{"formula": "HfCl4 adsorbed on amorphous SiO2 with 2.1 OSiMe3 and 2.1 OH per nm²", "case": "coverage 0.69 per nm², intact", "xc": "rev-vdW-DF2//r2SCAN+rVV10", "remark": "not checked against measurements; distant slab atoms move, so it may depend on the cell's size; one small patch, and a learned potential made the glass; the surface is metastable, as it has a lower form", "binding energy to the surface (negative if bound) [eV]": -1.15}
{"formula": "clean (100)-oriented TiN surface", "case": "reaction HfCp2Cl2 → Hf(C5H5)2Cl* + Cl* (HfCp2Cl2 = dichlorobis(cyclopentadienyl)hafnium), cell footprint 1.16 nm², gas pressure set to 10 Pa", "xc": "transition-state theory on rev-vdW-DF2//r2SCAN+rVV10", "remark": "this method missed its lab check on sticking probabilities", "lg(k/s⁻¹) for the reaction starting from the adsorbed state, 250 °C": 6.9}
{"formula": "monoclinic hafnium(IV) oxide", "sg": "#14", "case": "Mo interstitial (Moᵢ), charge -1, spin 1/2, about C1 symmetry, nucleus: Mo with 5 O at 2.12 to 2.36 Å and 3 Hf at 2.53 to 2.82 Å, part of the defect and with the most spin", "xc": "PBEsol on HSE06 geometries", "remark": "not checked against measurements", "C_Q(⁹⁵Mo) [MHz]": 4.81}
{"formula": "CHF₃ on W(110) precovered with 0.5 ML O in threefold hollow sites, (2×1) cell", "case": "intact molecule, surface coverage 0.88 nm^-2", "xc": "vdW-DF2", "remark": "not checked against measurements", "binding energy to the surface (negative if bound) [eV]": -0.27}
{"formula": "splitting of adsorbed Al(N(CH₃)₂)2F into surface-bound Al(N(CH₃)₂)2 and one fluorine adatom on the aluminum-terminated (100) face of RuAl", "xc": "harmonic transition-state theory on RPBE//rev-vdW-DF2", "log10 of the forward rate constant in s⁻¹ at 200 °C": 2.2, "log10 of the forward rate constant in s⁻¹ at 300 °C": 4.2, "log10 of the forward rate constant in s⁻¹ at 400 °C": 5.6, "log10 of the reverse rate coefficient in s⁻¹ per surface site at 300 °C, for unit coverages of the reacting species": 9.3, "log₁₀ of the surface reaction probability per collision from the gas phase at 300 °C": -0.2}
{"formula": "gas-phase reaction Ag(dmp) → Ag + dmp", "case": "dmp: 3-dimethylaminopropyl", "xc": "a collision-limit estimate on r2SCAN-D4//PBE0-D3(BJ)", "remark": "not checked against measurements", "log10 of an upper bound on the high-pressure rate constant in s⁻¹ at 200 °C": -1.4, "log10 of an upper bound on the high-pressure rate constant in s⁻¹ at 300 °C": 1.9, "log10 of an upper bound on the high-pressure rate constant in s⁻¹ at 400 °C": 4.2}
{"formula": "Cu", "sg": "Fm-3m", "case": "adsorbed atomic S on the (111) surface, unreconstructed, with the A step (close-packed, with a square microfacet), on the vicinal (557) surface with terraces 12.4 Å wide, one S per 7.6 Å of step, with S at the step, bonded to 2 Cu of the step's edge, 2 Cu of the step's foot and 1 Cu of the terrace", "xc": "r2SCAN+rVV10 on rescaled PBEsol geometries", "remark": "not checked against measurements", "energy relative to the most stable terrace site [eV]": -0.49}
{"formula": "magnesium monoxide (MgO)", "case": "substitutional Ti impurity at the Mg site (Ti_Mg), ground-state configuration in each charge state", "xc": "r2SCAN meta-GGA", "remark": "not checked against measurements", "trace of the relaxation volume tensor for q = +2, E_F at the VBM [Å3]": 3.3, "relaxation volume of the defect with charge +2, electron chemical potential at the CBM [Å3]": 22.9, "dΔE_f/dε for (001) in-plane biaxial strain (positive in tension), q = +2, ε_F = 0 at the VBM [meV/%]": -48, "slope of defect formation energy vs. tensile strain, uniaxial stress along [110], charge +2, Fermi level at the valence band edge [meV/%]": -23}
{"formula": "gas-phase dissociation InH2(OiPr)⁻ → InH2⁻ + OiPr", "xc": "ωB97M-V//ωB97X-D3(BJ)", "remark": "not checked against measurements", "ΔE_diss(0 K) [eV]": 2.74}
{"formula": "Al-terminated θ-CuAl2(110) / about 10 Å of melt-quenched TaN / Al-terminated θ-CuAl2(110) junction", "case": "energetically most favorable of 3 small supercell samples, bottom-to-top layer order, in-plane alignment with close-packed rows parallel", "xc": "LAK + Landauer transport", "remark": "the same calculation in r2SCAN missed its lab check on sharp joins of pure metals; a learned potential made the glass", "specific resistance (resistance × area) [fΩ m²]": 5.14, "mean electron reflectivity [%]": 81.8, "ballistic Landauer conductance per unit area [×10¹⁵ S/m²]": 0.1592}
{"formula": "bare Si(100), with buckled dimers (p(2×2))", "case": "band of the skeletal bend at N bonded to two C and Hf (mixed with the motion of the slab's own bonds; skeletal bend at Hf bonded to three N and two Si; 2 modes per cell) at the reacting site after the step Hf(NEtMe)4 → Hf(NEtMe)3* + NEtMe*, 1.2 nm² cell", "xc": "DFT (PBEsol)", "remark": "the product may have lower forms", "harmonic band position averaged over modes with intensities as weights [cm⁻¹]": 394}
{"formula": "Ru(0001)/β-Si₃N₄(0001) CSL heterointerface containing Ag", "case": "one solute atom per 1.58 nm², with Si₃N₄ strained 2.6% and 2.6% to fit a 25:3 surface-cell match at 30° rotation", "xc": "r2SCAN meta-GGA", "remark": "this method missed its lab check; an idealized interface, with no sites tried inside the Si3N4; may not be fully relaxed; includes a transfer of charge that parted faces wouldn't have", "change in Griffith work of interfacial separation per solute atom (Rice-Wang, negative if embrittling), solute on the Si₃N₄ fracture surface [eV]": 0.20, "ΔW_sep (solute on the Si₃N₄ fracture surface) [J m-2]": 0.02}